Calculated properties

When the reaction F(g) → F(surface) on initially unpassivated ruthenium (10-10) surface with fluorine adsorbed to an areal density of 8.7 atoms/nm² (A = 0.92 nm² per surface cell) is calculated with RPBE//r2SCAN+rVV10 (remark: r2SCAN+rVV10 missed its lab check; its electronic state is in doubt; r2SCAN+rVV10's magnetism here may be an artefact), the cumulative average reaction energy up to this coverage, starting from zero is -3.78 eV.
When Be in solid solution in zirconium [P63/mmc, no. 194] is calculated with r2SCAN (remark: this method missed its lab check), the equilibrium Ea for interstitial diffusion, from the ground-state site is 1.30 eV.
When the reaction Cu(hfac)(cod)* → Cu(cyclo[CCH2CH2CHCHCH2CH2CH])(hfac)* + H* on Al-terminated θ-CuAl2(001) precovered with 21.9 Cu per nm² (1.83 nm² cell, cod: 1,5-cyclooctadiene, hfac: hexafluoroacetylacetonate) is calculated with harmonic transition-state theory on optB88-vdW//rev-vdW-DF2 (remark: the same calculation in rev-vdW-DF2 missed its lab check on clean surfaces' barriers; the surface itself rearranges; counts from the reactant's rearranged layer; the layer is metastable; may be too fast, as any rise to the separated fragments isn't counted), the log10 of the probability of reaction per surface impingement from the gas at 300 °C is 0.0.
We ran r2SCAN on a mercury dopant on a gallium site in zinc-blende gallium phosphide [F-43m, no. 216] (charge -1, atom: Ga with 4 P at 2.32 to 2.37 Å, 3.9 Å from the defect) and found that its QTAIM atomic charge of Ga in the ground state is 0.80 e and its defect-induced change in the Bader charge on gallium is 0.00 e.
When the band of the Si-O stretch of OH bonded to Si (mixed with the bend of OH bonded to Si; motion of the slab's own bonds; the lower in wavenumber of 2 such; one mode per cell) at the reacting site before the step O-H* + (O)2MoCl3* → (O)3MoCl2* + HCl (earlier: MoCl5 binds at O-H and loses Cl as HCl, then the grafted group loses Cl as HCl to another O-H) on amorphous SiO2 surface carrying 4.1 × 10¹⁴ OH/cm² (A_cell = 1.5 nm²) is calculated with r2SCAN+rVV10 (remark: one small patch, and a learned potential made the glass; noisy force constants), the bond-parallel Cartesian force constant k∥ between the two bonded atoms is 26.2 eV/Å² and the assigned motion's contribution to the vibrational band is 45 %.
When gaseous Co(O)H2 (name: dihydridooxocobalt) is calculated with binary-encounter-Bethe (BEB) theory on G0W0 levels//ωB97X-D3(BJ) (remark: not checked against measurements; a species has a lower, rearranged form), the total electron impact ionisation cross-section at 70 eV is 5.79 Å², the total electron impact ionisation cross-section at 100 eV is 6.06 Å², the total electron impact ionisation cross-section at 200 eV is 5.56 Å², the total electron impact ionisation cross-section at 500 eV is 3.77 Å² and the total electron impact ionisation cross-section at 1000 eV is 2.43 Å².
We ran r2SCAN molecular dynamics on the recoil ejection of O from the surface of rearranged form of fluorinated β-Ga2O3(010), with terminal F and bridging F (individual trajectory of oxygen recoiling perpendicularly outward from 3.01 Å below the slab's highest atom, initial kinetic energy 11.9 eV, 4 O–Ga bonds to the surface, 0 K, 1.37 nm² cell) and found that its force pulling the O atom back toward the surface at 4.58 fs is 5.67 eV/Å, its force pulling the O atom back toward the surface at 9.69 fs is 6.12 eV/Å, its force pulling the O atom back toward the surface at 15.37 fs is 5.29 eV/Å, its force pulling the O atom back toward the surface at 23.47 fs is 2.23 eV/Å, its force pulling the O atom back toward the surface at 34 fs is 1.01 eV/Å and its force pulling the O atom back toward the surface at 47.88 fs is 0.18 eV/Å.
When the complex formed by a chlorine dopant on a carbon site and an aluminum dopant on a silicon site in 4H-silicon carbide [P63mc, no. 186] (lowest-energy structure taken separately for each charge) is calculated with r2SCAN (remark: not checked against measurements), the lowest of the three principal elastic dipole components, charge +1, Fermi level pinned to the VBM (positive = lattice dilation) is 12.3 eV, the elastic dipole tensor, middle principal component, q = +1, EF at VBM, positive if the defect expands the lattice is 22.4 eV and the P1 in the +1 charge state for EF = Ev (elastic dipole principal values ordered P1 ≥ P2 ≥ P3, positive for dilatation of the crystal) is 24.8 eV.
When the band of the O-H stretch of hydrogen-bonded OH bonded to two Al (the lower in wavenumber of 2 such; one mode per cell) at the reacting site before the step O-SiMe3* + AlMe3 → O-AlMe2* + SiMe4 (earlier: SiMe3(NMe2) binds at O-H and loses NMe2 as HNMe2) on hydroxylated α-Al2O3(0001) surface with 15.3 bridging OH groups per nm² (A_cell = 1.4 nm²) is calculated with r2SCAN+rVV10 (remark: not checked against measurements), the infrared band strength per cell for out-of-plane polarisation is 0.1 km/mol.
When an aluminum dopant on a hafnium site in ferroelectric orthorhombic hafnium oxide (net spin moment: 1 μB for charge 0, 0 μB for charge -1) is calculated with HSE06 (remark: the same atoms are lower as another defect; such energies were too low in their lab check), the vertical photoluminescence energy for electron capture at charge 0 is 3.56 eV and the vertical photoionization energy for hole emission from charge state 0 is 2.53 eV.
We ran PW6B95-D3(BJ)//ωB97X-D3(BJ) on an intermediate (IM) formed from MoO2Br2 and SiHCl en route to the insertion product MoO2(SiHBrCl)Br in the gas phase (spin multiplicity 1, containing both the breaking and the forming bonds) (remark: not checked against measurements) and found that its H_rel (298 K, separated reactants as zero) is -150.8 kJ/mol.
When an O atom (bonded to 3 Ga; 3.90 Å from the defect) at interstitial H (charge -1; as a hydroxyl; nearest metals Ga at 2.4 Å, In at 2.7 Å, Ga at 2.8 Å, Ga at 3.1 Å and Ga at 3.2 Å) in amorphous InGaO_x (In/Ga = 1/2) is calculated with r2SCAN (remark: such values missed their lab check; a learned potential made the glass; metals trap two of the electrons, and in HSE06 such forms are almost never as stable as charge +1; includes a lasting rearrangement of the glass), the NQCC C_Q for ¹⁷O is 3.61 MHz and the EFG asymmetry parameter η is 0.84.
When cyclo[CH(O)CH2CH2CHCHCH2CH2CH]* → cod* + O* on Pt(111) (cod: 1,5-cyclooctadiene) is calculated with rev-vdW-DF2 (remark: not checked against measurements), the reaction energy relative to isolated adsorbed species, without coadsorbate interactions is -0.25 eV.
When Ta substituting for Al at the Σ3 (112)[1-10] symmetric tilt grain boundary in IrAl with the CsCl structure (solute concentration at the boundary of 1 atom/0.88 nm²) is calculated with PBEsol (remark: not checked against measurements), the Rice-Wang change in work of separation per solute atom, solute at its most stable site on either fracture surface (negative if embrittling) is -0.70 eV.
We ran HSE06 (partly with r2SCAN force constants) + T-matrix on the hydrogen interstitial in wurtzite aluminum nitride (defect charge of +1) (remark: not checked against measurements; the defect's scattering is probably a little low; a charged defect's resonance can depend on the cell's size; rough, as an atom is too loosely held to be harmonic) and found that its lowest resonance frequency in phonon scattering from the phase shifts, including broad resonances is 3.4 THz.
When Nb on Zr's site next to Y on Zr's site in monoclinic ZrO2 [P21/c] (in its lowest form at each charge) is calculated with DD-r2SCAN (remark: not checked against measurements), the Ω_rel at q = 0 is 2.1 Å^3, the biaxial strain coefficient of the formation energy, (001) plane, tensile strain positive, charge state q = 0 is -27 meV/% and the ∂E_form/∂ε for [100] uniaxial loading with free lateral relaxation, tensile strain positive, charge 0 is -10 meV/%.
We ran r2SCAN on an O atom (bonded to 3 Zn; 2.85 Å from the defect) at an O vacancy holding one H (charge +1; as H on metal; the missing O was bonded to 3 Zn; nearest metals Zn at 1.7 Å, Zn at 1.8 Å, Zn at 2.7 Å, Zn at 2.9 Å and Zn at 3.2 Å) in amorphous InZnO_x (In/Zn = 1/2) (remark: not checked against measurements; a learned potential made the glass; without the cell's charged background, about 0.2 eV higher per unit of positive charge; with the core hole its sign may differ) and found that its initial-state O 1s core-level shift (CLS) from the mean O binding energy in the defect-free film is -0.29 eV and its initial-state oxygen 1s core-electron binding energy minus that of the same atom without the defect is 0.10 eV.
When a surface Si atom (bonded to 3 Si, and to O of the adsorbate; 3.0 Å below the adsorbate-free surface's top heavy atom; one of 2 alike) beside reacted RuO4 (split into ClO2Ru (with Cl from the slab, on Si) and 2 × O (on Si)) on Cl-capped Si(111) with Cl bonded 1:1 to the top-layer Si atoms (areal coverage of 0.87 per square nanometer) is calculated with r2SCAN+rVV10 (remark: other products may be lower), the shortest Si–Si bond is 2.31 Å, the d_max(Si–Si) is 2.32 Å and the substrate–adsorbate bond distance d(Si–O) is 1.64 Å.
When the gas-phase dissociative electron attachment e⁻ + NbF4(NEtMe) → NbF4⁻ + NEtMe is calculated with ωB97M-V//ωB97X-D3(BJ) (remark: not checked against measurements), the thermochemical threshold at 0 K is 1.32 eV.
We ran CCSD(T)//ωB97X-D3(BJ) on the protolytic elimination of HCl from InH2Cl + H2 to form InH3 in the gas phase (remark: the same calculation in ωB97M-V missed its lab check on activation energies; its basis overbinds saddles with such heavy atoms, so the barrier is probably too low) and found that its ΔH‡ (298 K, singlet path, vs. separated reactants) is 123.6 kJ/mol.
We ran HSE06 on a gold dopant on a zinc site in ordered Mg0.125Zn0.875Se [F-43m, no. 216] (at the 4b lattice site of an ordered alloy, with 4 selenium neighbours averaging 2.47 Å from the site, atoms exchanged with the pure elemental phases) (remark: not checked against measurements) and found that its formation energy for EF in the middle of the band gap is 2.41 eV, its most stable charge state with the Fermi level at midgap is -1 e, its E_f(q = +1, EF = E_VBM) is 2.64 eV, its E_f(q = 0, EF = E_VBM) is 2.79 eV and its E_f(q = -1, EF = E_VBM) is 3.66 eV.
When a nitrogen monovacancy in cubic boron nitride (net spin moment: 1 μB for charge 0, 0 μB for charge -1) is calculated with HSE06 (remark: such barriers missed their lab check, and real ones can be far lower), the electron capture barrier Eb (classical, CCD, initial charge state q = 0) is 0.02 eV, the non-radiative electron-capture barrier by Marcus theory, starting from charge state 0 is 0.03 eV, the classical hole-capture energy barrier from the crossing of the configuration-coordinate curves, initial charge -1 is 2.20 eV and the non-radiative hole-capture barrier by Marcus theory, starting from charge state -1 is 1.66 eV.
When the gas-phase ion-pair formation e⁻ + VCp(OH) → V(OH)⁺ + Cp⁻ + e⁻ is calculated with ωB97M-V//ωB97X-D3(BJ) (remark: not checked against measurements; unsure, as CCSD(T) disagrees), the thermochemical threshold at 0 K is 9.53 eV.
When N(CH3)2/Ni2Al3(10-11) adlayer system with Al termination (lateral cell area: 1.21 nm²) is calculated with r2SCAN+rVV10//rev-vdW-DF2 (remark: not checked against measurements), the average formation energy per adsorbate at a coverage of 0.8 nm⁻², relative to gas-phase CH4, NH3 and H2 is 0.50 eV, the average formation energy per adsorbate at a coverage of 1.7 nm⁻², relative to gas-phase CH4, NH3 and H2 is 0.42 eV, the average formation energy per adsorbate at a coverage of 2.5 nm⁻², relative to gas-phase CH4, NH3 and H2 is 0.64 eV, the average formation energy per adsorbate at a coverage of 3.3 nm⁻², relative to gas-phase CH4, NH3 and H2 is 0.77 eV, the average formation energy per adsorbate at a coverage of 4.1 nm⁻², relative to gas-phase CH4, NH3 and H2 is 0.91 eV and the average formation energy per adsorbate at a coverage of 5.0 nm⁻², relative to gas-phase CH4, NH3 and H2 is 1.10 eV.
When F/1H-WSe2 (one F atom, pristine free-standing monolayer) (atom at the site where it lands) is calculated with RPBE-D3(0) on r2SCAN+rVV10 geometries, the net spin moment is 1 μ_B.
When the reaction MoHCp(CO)3* → MoH(cyclo[CCHCHCHCH])(CO)3* + H* on Mo(110) precovered with 1.7 (Cp) per nm² (lateral cell area: 1.75 nm²) is calculated with harmonic transition-state theory on rev-vdW-DF2 (remark: this method missed its lab check on clean surfaces' barriers; an adsorbed state may be short-lived; it may split as it lands; the barrier may be too high, as the path starts above the reactants' lowest state; may be too fast, as any rise to the separated fragments isn't counted), the log₁₀ of the forward rate constant kf (s⁻¹) at 200 °C is -4.6, the log₁₀ of the forward rate constant kf (s⁻¹) at 300 °C is -1.4 and the log₁₀ of the forward rate constant kf (s⁻¹) at 400 °C is 0.8.
When cubic (B1) Al0.75Sc0.25N with 2.08% cation-site Ca and 2.08% anion-site O substitution (fully relaxed, single Al35Sc12CaN47O SQS) is calculated with LDA (remark: the same calculation in r2SCAN+rVV10 missed its lab check), the energy above the wurtzite phase is 62.1 meV per formula unit.
We ran optB88-vdW//rev-vdW-DF2 on the cyclic surface species cyclo[C(CH2CH3)(SiH)CHCHCHCH] on the mixed cobalt/silicon-terminated CoSi2(110) face (remark: the same calculation in rev-vdW-DF2 missed its lab check) and found that its ΔEf (vs. CH4(g), SiH4(g), H2(g)) is 5.60 eV.
When the V_O decorated with 2 F near the interface between SiO2 and the (11-20) face of 4H-SiC (0.6 Å into the a-SiO2 from interface 1) is calculated with r2SCAN (remark: one site in one model; includes a wider rearrangement of the stack; its rebonding leaves an atom further out short of a bond; not checked against measurements), the total detachment energy of 2 F to free atoms at unchanged charge state +1 is 8.45 eV.
When an H on metal at an O vacancy holding one H (charge +1) in amorphous In2O3 is calculated with LAK on r2SCAN geometries (remark: such values missed their lab check, which had only other elements; a learned potential made the glass; some sites include a lasting rearrangement of the glass), the average absolute value of C_Q(²H) across 21 sites is 0.049 MHz, the lowest absolute value of C_Q(²H) across 21 sites is 0.027 MHz, the max abs(C_Q) for ²H over 21 sites is 0.068 MHz, the ²H NQCC (C_Q) magnitude scatter (1σ, N = 21 sites) is 0.012 MHz, the site-averaged ²H quadrupolar coupling magnitude abs(C_Q) over 15 sites bonded to 2 In is 0.050 MHz and the site-averaged ²H quadrupolar coupling magnitude abs(C_Q) over 5 sites bonded to 3 In is 0.045 MHz.
When one impact of a neutral 25 eV He atom on bare W(100) (incident along the normal, on a line that passes 1.45 Å from W at the top and 1.35 Å from W 1.5 Å below the top, slab at 0 K) is calculated with r2SCAN molecular dynamics (remark: one trajectory, not a mean), the largest depth attained by He along the inward normal from the uppermost host atom (negative above it) is 5.95 Å and the distance of closest approach between the projectile and any W atom is 1.07 Å.
We ran HISS on N on O's site in α-quartz GeO2 [P3121] (net spin 1 μB at charge +2 and 2 μB at charge +1, in a metastable form at charge +1) (remark: it has rearranged away from the named sites; the same atoms are lower as another defect; a lower electronic state was found; such values missed their lab check) and found that its luminescence band width at 0 K for capture of an electron by the defect with charge +2 is 0.49 eV and its emission bandwidth at 0 K for hole capture by a center of charge +1 is 0.47 eV.